DFT results

Crystal; Symmetry; Functional; Result
CaZn5; No. 62; r2SCAN; density of states at the Fermi energy 0.36 per eV per atom
Ba2Mn2S5; No. 123; r2SCAN; "slope of ln(magnetic moment) vs. ln(volume) 0.24; bulk modulus (K) 51.0 GPa"
Yb4Mg4Fe3H22; No. 215; r2SCAN; "real relative permittivity (n² − k²) at 633 nm 5.0; imaginary permittivity ε″ at 633 nm 2.0"
shandite-type Ni3Pb2Se2; No. 166; r2SCAN; "ε_2 at 0.5 eV excluding the intraband (Drude) term 55; ε_2 at 0.75 eV excluding the intraband (Drude) term 37; ε_2 at 1 eV excluding the intraband (Drude) term 25; ε_2 at 1.25 eV excluding the intraband (Drude) term 20; ε_2 at 1.5 eV excluding the intraband (Drude) term 19; ε_2 at 2 eV excluding the intraband (Drude) term 19"
Cs2LiPO4; Cmc21; r2SCAN; "ratio of bulk to shear moduli (K/G) 2.17; speed of sound (longitudinal) 3.50 km/s; transverse speed of sound 1.87 km/s; mean sound velocity v_m 2.09 km/s; characteristic Debye temperature Θ 239 K; minimal lattice thermal conductivity (k_min) 0.59 W m⁻¹ K⁻¹"
SrRh6SiBi3; No. 187; r2SCAN; "elastic stiffness C11 208 GPa; elastic stiffness C12 107 GPa; elastic stiffness C13 107 GPa; elastic stiffness C33 202 GPa; elastic stiffness C44 69.9 GPa"
K3Ce2NpN6; No. 12; r2SCAN; "K 3p orbital occupancy per atom 6.0; DOS-weighted average of E − E_VBM over occupied K 3p states -14.04 eV; Ce 5d orbital occupancy per atom 1.7; DOS-weighted average of E − E_VBM over occupied Ce 5d states -2.11 eV; Ce 4f orbital occupancy per atom 1.0; DOS-weighted average of E − E_VBM over occupied Ce 4f states -0.83 eV"
Mg2Pd6Te; P-62m; r2SCAN; mean interband ε″ (800–2500 nm) 41
ZrTi2Se6; No. 12; r²SCAN+rVV10; "plasmonic quality factor −ε_1/ε_2 at 633 nm 0.15; solar absorptance α_s (opaque) 60 %; daylight transmission at 10 nm thickness 54 %; energy width ΔE of the hyperbolic window 0.00 eV; mean interband ε″ (800–2500 nm) 9.5"
UTaB4; P6/mmm; r2SCAN; "B 2p orbital occupancy per atom 2.4; occupied B 2p band center relative to the Fermi level -5.19 eV"
B2 ScCd; Pm-3m; r2SCAN; ΔE_f -0.33 eV atom⁻¹
Pr3GeO5(PO4); No. 14; r2SCAN; "elastic stiffness C44 48.4 GPa; elastic stiffness C55 37.3 GPa; elastic stiffness C66 58.3 GPa; elastic stiffness C15 -12.0 GPa; elastic stiffness C25 -9.5 GPa; elastic stiffness C35 -28.8 GPa"
ZrAt2Br; Cmcm; r²SCAN+rVV10; "ε_2 at 3 eV excluding the intraband (Drude) term 5.9; ε_2 at 5 eV excluding the intraband (Drude) term 6.3"
Sc6SnSb5; No. 12; r²SCAN+rVV10; "volume-normalised absorption cross-section of a small spherical particle in water over 400–700 nm 14 μm²/μm³; volume-normalised absorption cross-section of a small spherical particle in water over 700–1350 nm 6.7 μm²/μm³"
DyNi2B2C; I4/mmm; r2SCAN; "shortest B–C bond length 1.49 angstrom; shortest Ni–B bond length 2.07 angstrom; shortest Dy–C bond length 2.49 angstrom"
C16H20MnN8O6; P-1; r²SCAN+rVV10; "shortest O–H bond length 0.98 angstrom; shortest C–H bond length 1.08 angstrom; shortest N–N bond length 1.16 angstrom; shortest C–O bond length 1.25 angstrom; shortest C–N bond length 1.35 angstrom; shortest C–C bond length 1.38 angstrom"
IrO2F; No. 9; r2SCAN; "Ir 5d orbital occupancy per atom 6.4; occupied Ir 5d band center relative to the Fermi level -4.53 eV; O 2p orbital occupancy per atom 4.7; occupied O 2p band center relative to the Fermi level -4.62 eV; F 2p orbital occupancy per atom 5.6; occupied F 2p band center relative to the Fermi level -5.28 eV"
Rb2Hg2Te2Se; No. 12; r²SCAN+rVV10; cell volume per atom 36.1 Å3/atom
Y8CoGa3; No. 186; r2SCAN; "average Y Bader charge 1.29 e; average Co Bader charge -3.05 e; average Ga Bader charge -2.42 e"
Cs3InAs2; No. 72; r²SCAN+rVV10; cell volume per atom 39.4 Å3/atom
ScPdPtIn; No. 216; r2SCAN; "volume-normalised absorption cross-section of a small spherical particle in water over 400–700 nm 25 μm²/μm³; volume-normalised absorption cross-section of a small spherical particle in water over 700–1350 nm 5.1 μm²/μm³"
CaIn2F8; No. 12; r2SCAN; "shortest In–F bond length 2.17 angstrom; shortest Ca–F bond length 2.37 angstrom"
Hf6Rh7Ga16; No. 225; r2SCAN; cell volume per atom 15.8 Å3/atom
Sr2BeO3; No. 64; r2SCAN; "V_zz(Be) 0.136 ×10²¹ V/m²; asymmetry parameter of the electric field gradient at Be 0.03; size of the Be NMR quadrupolar coupling C_Q 0.174 MHz; max. NQR freq. (Be) 0.087 MHz"
Gd2OSeF2; No. 176; r2SCAN; "G-modulus 50.7 GPa; elastic modulus 129 GPa; Poisson's ratio 0.27; ρ_calc 7.44 g/cm³; bulk modulus (K) 92.6 GPa; A^U 0.08"
Mg2Au2Sn; No. 127; r2SCAN; "ħω_p (intraband, unscreened) 6.99 eV; minimum Drude plasma frequency over polarization directions 6.82 eV; lowest plasmon energy ħω_pl 11.12 eV; plasmonic quality factor −ε_1/ε_2 at 633 nm 0.93; solar absorptance α_s (opaque) 19 %; daylight transmission at 10 nm thickness 17 %"
Ag6ZnIn; R-3; r2SCAN; "average Ag Bader charge -0.12 e; average Zn Bader charge 0.28 e; average In Bader charge 0.45 e"
BaAgSn; No. 194; r2SCAN; "ε_2 at 0.5 eV excluding the intraband (Drude) term 18; ε_2 at 0.75 eV excluding the intraband (Drude) term 14; ε_2 at 1 eV excluding the intraband (Drude) term 16; ε_2 at 1.25 eV excluding the intraband (Drude) term 19; ε_2 at 1.5 eV excluding the intraband (Drude) term 18; ε_2 at 2 eV excluding the intraband (Drude) term 8.4"
LiTl2ZnCl5; Cmc21; r²SCAN+rVV10; calculated band gap 2.97 eV
TiCo4Al5; No. 123; r2SCAN; cell volume per atom 12.3 Å3/atom
BaAg6Sn2; No. 123; r2SCAN; "elastic stiffness C11 111 GPa; elastic stiffness C12 22.0 GPa; elastic stiffness C13 53.8 GPa; elastic stiffness C33 102 GPa; elastic stiffness C44 31.4 GPa; elastic stiffness C66 10.1 GPa"
Sr2Pt4SbAs3; No. 115; r2SCAN; cell volume per atom 20.9 Å3/atom